Computed values

formula; space group; system; functional; remark; result
ThCr₂Ge₂; I4/mmm, tetragonal; (0 0 1) surface, top layer Ge, then 2 Cr; r2SCAN; -; work function Φ 4.9 eV
InP0.111Sb0.889; F-43m; random alloy; r2SCAN+rVV10; -; "ΔH_mix 12.6 meV per atom; enthalpic interaction parameter 0.256 eV per shared site; density ρ 5.61 g cm⁻³; volume in excess of the Vegard's law prediction -0.2 %"
skutterudite iridium triphosphide; -; (1 1 0) surface, top layer a half layer of P, then 2 P; r2SCAN; -; work function Φ 5.0 eV
La₂CuGaSe₅; Cmc2₁, orthorhombic; V(La) center, position 4a, x/a = 0, y/b = 0.13, z/c = 0.38; r2SCAN+rVV10 with HSE06 band edges; -; "number of unpaired electrons in the -2 charge state 1; number of unpaired electrons in the -3 charge state 0.00"
Mn₀.₇₅Pb₀.₂₅Se; Fm-3m, cubic; random substitutional alloy; r2SCAN+rVV10; -; volume 22 Å^3/atom
CuMg₂InS₄; I-42m, tetragonal; Li(Mg) center; r2SCAN with HSE06 band edges; further charges may be stable; "zero-phonon line energy E_ZPL for capture of an electron by the defect with charge 0 1.80 eV; Franck-Condon shift dFC for capture of an electron by a center of charge 0 0.12 eV; emission maximum assuming radiative electron capture by a center of charge 0 1.68 eV; free-to-bound emission linewidth at 300 K (electron capture in charge state 0) 0.18 eV"
Ca2TiSiO6; Fm-3m; -; r2SCAN; -; "Si–O nearest-neighbor distance 1.78 angstrom; Ti–O nearest-neighbor distance 1.93 angstrom; Ca–O nearest-neighbor distance 2.62 angstrom"
strontium titanate; R-3c, rhombohedral; hole self-trapping; r2SCAN; By its imaginary polar vibration the perfect crystal would distort at 0 K, and these numbers are for the undistorted form; "self-trapping energy 0.20 eV; energy level above the valence band maximum 0.98 eV; lattice deformation energy 0.78 eV; hopping energy barrier E_hop 0.15 eV"